Computed values

Formula  Space group  Case  Method  Remark  Result
Zr3Sc3Ru2Pd4  I4/mmm  -0.8% biaxial strain in the (110) plane  r2SCAN+SOC  -  density of states within about 0.4 eV of the Fermi level 0.634 states/eV per atom; energy relative to the unstrained cell 1.812 meV/atom; mean in-plane stress, positive in tension -2.048 GPa
SiSe2  Pa-3  -  DFT-LDA  -  density of states within about 0.4 eV of the Fermi level 0.421 states/eV per atom
L10 IrMn  P4/mmm  +2.25% uniaxial strain along [001]  PBEsol+SOC  -  density of states within about 0.4 eV of the Fermi level 1.114 states/eV per atom; largest spin moment on one atom 2.586 μB; largest orbital moment on one atom, in size 0.085 μB
Cu3InGa2Te6  Cm  -  r2SCAN meta-GGA  -  density of states within about 0.4 eV of the Fermi level 0.155 states/eV per atom; shear modulus (Hill average) 21.30 GPa; Young's modulus (Hill average) 56.02 GPa; highest zone-centre vibration of the computed cell 229.4 cm⁻¹; energy of mixing from CuGaTe2 and CuInTe2 in the R3m structure 0.225 meV/atom; Poisson's ratio (Hill average) 0.315
Zr2VC3  P4/mmm  -  r2SCAN+SOC  -  density of states within about 0.4 eV of the Fermi level 0.372 states/eV per atom
Sc2PS  C2/m  -  r2SCAN meta-GGA  -  density of states within about 0.4 eV of the Fermi level 0.377 states/eV per atom; highest zone-centre vibration of the computed cell 359.6 cm⁻¹
Hf2Ti2SSe7  P3m1  +2% biaxial strain in the (0001) plane  rVV10  -  density of states within about 0.4 eV of the Fermi level 0.353 states/eV per atom; energy relative to the unstrained cell 7.012 meV/atom; mean in-plane stress, positive in tension 2.329 GPa
Ca2ScWO6  C2/m  -  HSE12+SOC  -  density of states within about 0.4 eV of the Fermi level 0.202 states/eV per atom
NbRh2Sn  I4/mmm  -  HSE06 hybrid DFT  -  density of states within about 0.4 eV of the Fermi level 0.475 states/eV per atom; highest zone-centre vibration of the computed cell 254.5 cm⁻¹
Y3AlO  Pm-3m  -  DFT (PBEsol)  -  density of states within about 0.4 eV of the Fermi level 0.567 states/eV per atom
La3Zn2  I4/mmm  -  r2SCAN+SOC  -  density of states within about 0.4 eV of the Fermi level 0.992 states/eV per atom
ScTiRh4Ge4  Cmmm  -  r2SCAN+SOC  -  density of states within about 0.4 eV of the Fermi level 0.552 states/eV per atom
HgSn3S2Te2  Cm  -  HSE06 hybrid DFT  -  density of states within about 0.4 eV of the Fermi level 0.082 states/eV per atom
HfZrTiTe3S3  P1  -  HSE06+D3(BJ)  -  density of states within about 0.4 eV of the Fermi level 0.098 states/eV per atom; energy of mixing from HfZrTiS6 and HfZrTiTe6 in the R3 structure 22.96 meV/atom
RhInO4  P21/c  -  r2SCAN meta-GGA  -  density of states within about 0.4 eV of the Fermi level 0.631 states/eV per atom
Sr4Au4Bi3Sb  P-43m  -  HSE06 hybrid DFT  doubtful  density of states within about 0.4 eV of the Fermi level 0.065 states/eV per atom